crystal  symmetry  system  theory  remark  result  measured
hexagonal rhenium diboride  P6₃/mmc, #194  phosphorus-for-boron substitution (P_B), 25% P-doped  WC  -  density of states within about 0.4 eV of the Fermi level 0.324 states/eV per atom  -
monoclinic Ga₂Al₃As₄Sb  Cm, #8  silicon-for-gallium substitution (Si_Ga) (next to 1 As and 3 Sb), 1 in every 6 substituted  PBE+D3(BJ)  doubtful: it includes the strain energy of another functional's geometry  substitution energy 1.14 eV  -
triclinic niobium oxydiiodide  P1, #1  neutral oxygen vacancy (V_O), 32-atom supercell  r2SCAN0  -  calculated gap between filled and empty levels 1.081 eV; largest spin moment on one atom 0.002 μB  -
hexagonal WAs  P6₃mc, #186  (101̄0) slab, film thickness 5.2 Å  revPBE  -  density of states within about 0.4 eV of the Fermi level 0.677 states/eV per atom  -
monoclinic In₂GaAl₂As₅  Cm, #8  -  DFT (PBEsol)  -  lattice constant a 13.68 Å; lattice constant b 4.126 Å; lattice constant c 10.12 Å; density 4.864 g/cm³; mean distance to the nearest neighbour 2.490 Å; β of the conventional cell 119.5 °  -
orthorhombic Nb₃MoCo₂  Fmm2, #42  (110) slab, film thickness 8.5 Å  DFT (PBEsol)  -  mean distance to the nearest neighbour 2.474 Å; distance between the film's outermost nuclei 7.235 Å; shortest distance between two atoms 2.383 Å  -
rhombohedral ScInO₃  R3̄, #148  (0001) slab, film thickness 14.2 Å  HSE06 hybrid DFT  -  calculated band gap 4.66 eV  -
orthorhombic PbGeSSe  Pmn2₁, #31  (100) slab, film thickness 6.1 Å  HSE06 hybrid DFT  -  calculated smallest direct gap 1.351 eV  -
face-centered cubic gold  -  -  DFT-LDA  doubtful  bulk modulus 194 GPa  bulk modulus = 173.2 GPa (298 K, isothermal)
rhombohedral Al₂TeSe  R3m, #160  two-dimensional structure, N = 2 layers  DFT-LDA  doubtful  ionization energy 5.27 eV  -
L12 LuPd₃  -  (111) slab, film thickness 6.9 Å  DFT (PBEsol)  -  density of states within about 0.2 eV of the Fermi level 0.565 states/eV per atom  -
orthorhombic KNa₄Cl₅  Immm, #71  neutral interstitial hydrogen (Hᵢ), 30-atom supercell  r2SCAN meta-GGA  -  net spin moment of the cell 1 μB; largest spin moment on one atom 0.348 μB  -